formula, space group, system, method, remark, result
orthorhombic Ba₂ScNbO₆, "Pmm2, orthorhombic", (010) in-plane biaxial strain of -1.2%, PBEsol, -, "energy relative to the unstrained cell 3.931 meV/atom; mean in-plane stress, positive in tension -3.697 GPa"
hexagonal MoRu₉, "P6̄m2, hexagonal", (0001) in-plane biaxial strain of -1%, r2SCAN, doubtful, energy relative to the unstrained cell 6.058 meV/atom
wurtzite CdO, P63mc, "+2% biaxial strain in the (11-20) plane, other dimensions held", PET-OMat-S (machine-learned potential), -, "energy relative to the unstrained cell 7.823 meV/atom; mean in-plane stress, positive in tension 3.531 GPa"
HfV2C2Si, P3m1, -3.6% biaxial strain in the (0001) plane, PBE, doubtful, energy relative to the unstrained cell 30.01 meV/atom
tetragonal ordered Ge₂.₅Si₀.₅N₄, "I4̄, tetragonal", (001) in-plane biaxial strain of -1%, r2SCAN, -, "energy relative to the unstrained cell 1.928 meV/atom; mean in-plane stress, positive in tension -2.854 GPa"
PbSnO3, I4/m, -1% biaxial strain in the (001) plane, SevenNet-l3i5 (machine-learned potential), -, "energy relative to the unstrained cell 0.603 meV/atom; mean in-plane stress, positive in tension -0.546 GPa"
Mg4TeSe3, R3m, -1% biaxial strain in the (0001) plane, SevenNet-0 (machine-learned potential), -, "energy relative to the unstrained cell 1.475 meV/atom; mean in-plane stress, positive in tension -0.844 GPa"
rhombohedral ScIn₂GaO₆, "R3, rhombohedral", (0001) in-plane biaxial strain of -1%, PBE, -, "energy relative to the unstrained cell 2.698 meV/atom; mean in-plane stress, positive in tension -3.355 GPa"
orthorhombic NaCuHfSe₃, "Pnma, orthorhombic", +1.2% uniaxial strain parallel to [001], PBEsol, -, "energy relative to the unstrained cell 0.811 meV/atom; uniaxial stress, positive in tension 1.037 GPa"
MoS₂ (molybdenum disulfide), -, "nanosheet, uniaxial strain εxx = +2%, x ∥ shortest lattice vector", PBE, -, "energy relative to the unstrained cell 4.242 meV/atom; uniaxial stress, positive in tension 2.275 N/m"
orthorhombic ordered Mg₀.₂₅Zn₀.₇₅O, "Amm2, orthorhombic", -1% uniaxial strain parallel to [010], CHGNet 0.3.0 (machine-learned potential), -, "energy relative to the unstrained cell 0.278 meV/atom; uniaxial stress, positive in tension -0.747 GPa"
orthorhombic ordered GaP₀.₇₅Sb₀.₂₅, "Amm2, orthorhombic", +1% uniaxial strain parallel to [100], PBEsol, -, "energy relative to the unstrained cell 0.755 meV/atom; uniaxial stress, positive in tension 1.118 GPa"
monoclinic SiCO₄, "P2₁, monoclinic", "+2.4% (010) biaxial strain, out-of-plane dimension fixed", PET-MAD-S 1.6 (machine-learned potential), -, "energy relative to the unstrained cell 6.547 meV/atom; mean in-plane stress, positive in tension 3.963 GPa"
orthorhombic ordered Hf₁.₅Zr₁.₅AlN, "Amm2, orthorhombic", (100) in-plane biaxial strain of +1.2%, PET-OMat-S (machine-learned potential), -, "energy relative to the unstrained cell 3.818 meV/atom; mean in-plane stress, positive in tension 2.910 GPa"
monoclinic Sc₃Zn₂CdGa₃O₁₂, "Cm, monoclinic", "uniaxial strain ∥ [010]: -3%, transverse dimensions constant", PBEsol, -, "energy relative to the unstrained cell 8.970 meV/atom; uniaxial stress, positive in tension -8.026 GPa"
graphite (carbon), "P6₃/mmc, hexagonal", (0001) in-plane biaxial strain of +2%, vdW-DF, -, "energy relative to the unstrained cell 24.73 meV/atom; mean in-plane stress, positive in tension 20.34 GPa"
trigonal ordered Hg₀.₅Zn₀.₅S₀.₅Se₀.₅, "P3m1, trigonal", (101̄0) in-plane biaxial strain of -2.4%, Stillinger-Weber (force field), -, "energy relative to the unstrained cell 9.592 meV/atom; mean in-plane stress, positive in tension -2.695 GPa"
rhombohedral AgIn₂, "R3m, rhombohedral", +1.5% uniaxial strain parallel to [112̄0], PET-MAD-S 1.6 (machine-learned potential), "doubtful: the cells may differ in a second way, such as a distortion that only some of them made, so their differences needn't come from the stated change", "energy relative to the unstrained cell -11.56 meV/atom; uniaxial stress, positive in tension 1.050 GPa"
Al₅InTe₃Se₃, -, "nanosheet, in-plane εxx = εyy = +1%", MACE-MPA-0 (machine-learned potential), -, "energy relative to the unstrained cell 1.479 meV/atom; mean in-plane stress, positive in tension 0.665 N/m"
tetragonal Mn₂PtNi₅, "P4/mmm, tetragonal", -2% uniaxial strain parallel to [100], PET-OMat-S (machine-learned potential), -, "energy relative to the unstrained cell 2.208 meV/atom; uniaxial stress, positive in tension -2.896 GPa"
trigonal In₂GaP₂As, "P3m1, trigonal", (101̄0) in-plane biaxial strain of +1%, PET-OMAD-S (machine-learned potential), -, "energy relative to the unstrained cell 1.848 meV/atom; mean in-plane stress, positive in tension 1.184 GPa"
ScAlO3, R32, +0.75% biaxial strain in the (11-20) plane, PBEsol, -, "energy relative to the unstrained cell 1.173 meV/atom; mean in-plane stress, positive in tension 2.618 GPa"
CaSrTi2O6, Pmm2, "+2.25% uniaxial strain along [100], other dimensions held", rigid-ion Morse (force field), doubtful, "energy relative to the unstrained cell 4.635 meV/atom; uniaxial stress, positive in tension 5.401 GPa"
AuCuSn2, Pnnm, +2% uniaxial strain along [001], CHGNet 0.3.0 (machine-learned potential), -, "energy relative to the unstrained cell 0.246 meV/atom; uniaxial stress, positive in tension 0.171 GPa"
tetragonal InGa₂As₃, "I4̄m2, tetragonal", (001) in-plane biaxial strain of -1.6%, PBEsol, -, "energy relative to the unstrained cell 4.074 meV/atom; mean in-plane stress, positive in tension -1.639 GPa"
trigonal In₆P₃As₂Sb, "P3m1, trigonal", "-1.5% (0001) biaxial strain, out-of-plane dimension fixed", PW91, -, "energy relative to the unstrained cell 5.278 meV/atom; mean in-plane stress, positive in tension -2.021 GPa"
rhombohedral IrCo₃Si₄, "R3, rhombohedral", +2% uniaxial strain parallel to [0001], r2SCAN, -, "energy relative to the unstrained cell 4.434 meV/atom; uniaxial stress, positive in tension 6.133 GPa"
cubic GeFe₂O₄, "Fd3̄m, cubic", (111) in-plane biaxial strain of +0.75%, PET-OMat-S (machine-learned potential), -, "energy relative to the unstrained cell 0.959 meV/atom; mean in-plane stress, positive in tension 1.815 GPa"
ScPb2SbO6, P4/mmm, "+3.6% biaxial strain in the (100) plane, other dimensions held", PBE, -, "energy relative to the unstrained cell 33.42 meV/atom; mean in-plane stress, positive in tension 9.882 GPa"
monoclinic MgZn₂O₃, "Cm, monoclinic", (100) in-plane biaxial strain of +2.4%, rigid-ion Morse (force field), -, "energy relative to the unstrained cell 7.482 meV/atom; mean in-plane stress, positive in tension 4.231 GPa"
rhombohedral CdMnTi₂O₆, "R3, rhombohedral", strained +1.2% in shear between [112̄0] and [0001], SevenNet-0 (machine-learned potential), -, energy relative to the unstrained cell 0.173 meV/atom; shear stress 0.398 GPa
rhombohedral ordered Ta₀.₂₅Nb₀.₇₅Co₂, "R3m, rhombohedral", "+3% (0001) biaxial strain, out-of-plane dimension fixed", CHGNet 0.3.0 (machine-learned potential), -, "energy relative to the unstrained cell 32.76 meV/atom; mean in-plane stress, positive in tension 12.25 GPa"